LuTaS4 [P-4m2]; SevenNet-0 (machine-learned potential); formation energy from the elements: -1.19 eV per atom
Ag$_4$SrCTe [R3m]; PW91 (remark: doubtful: it includes the strain energy of another functional's geometry); formation energy from the elements: 0.26 eV per atom
Li2TaNbO6 [R3]; r2SCAN (remark: doubtful: it includes the strain energy of another functional's geometry); formation energy from the elements: -2.84 eV per atom
Ga3P2As [P3m1]; PBEsol; formation energy from the elements: -0.37 eV per atom
HfGe$_2$SiO$_8$ [C2/m]; PBE (remark: doubtful: it includes the strain energy of another functional's geometry); formation energy from the elements: -2.25 eV per atom
Sn$_3$GeO$_8$ [Immm]; r2SCAN (remark: doubtful: it includes the strain energy of another functional's geometry); formation energy from the elements: -1.89 eV per atom
RhPt$_3$ [Cmmm]; PBEsol; formation energy from the elements: 0.00 eV per atom
AlNi$_2$Ga [Fm$\bar{3}$m]; vdW-DF-cx; formation energy from the elements: -0.55 eV per atom